Calculated properties

BaCoGa$_6$ intermetallic (P4/mmm), (110) slab, NM calculation by GGA-PBEsol → E$_{vac}$ − E$_F$ 3.68 eV
Zr$_5$Ir$_3$Au$_7$ intermetallic (Cm), (010) slab by r²SCAN → E$_{vac}$ − E$_F$ 4.43 eV
(100) CuAu-type NiPt surface by r²SCAN → E$_{vac}$ − E$_F$ 4.74 eV
calcium palladium germanide (CaPdGe$_3$) (Pm-3n), (110) slab by r²SCAN → E$_{vac}$ − E$_F$ 3.74 eV